Zr₂ZnIn (No. 139) | PET-OMat-S (machine-learned potential) | E_f: -0.28 eV per atom
AlBiSe, substitutional Te on the Bi site in a sheet, 1 of 12 replaced | BEEF-vdW | workfunction: 3.72 eV